Computed values

ωB97M-V/SMD//B3LYP-D4 predicts that the second intermediate along the pathway by which HF breaks the Si–O bond of Si(OH)3-OSiH3 (a cluster representing SiO2) in water (6 further explicit waters, etchant at 1 mol/L, associative path; at this point: adduct) has a Si-O WBO (bond to leaving group) of 0.38, an IAO charge on the central Si atom of 1.92 e, an IAO charge on the leaving O of -0.86 e and a Wiberg bond index of the newly formed Si–F bond of 0.52.

DFT-HSE06 gives an O vacancy near the interface of SiO2 on the polar faces of 4H-SiC (1.7 Å into the amorphous SiO2 from interface 2, the C face, (000-1), of 4H-SiC against SiO2, at a site bonded to 2 Si) (remark: one site in one model) a total spin moment in charge state +1 of 1 μ_B, a shortest Si-Si distance across the vacancy in charge state +1 of 3.82 Å and a Hirshfeld spin on the main spin-bearing atom, Si, q = +1 of 0.64 μ_B.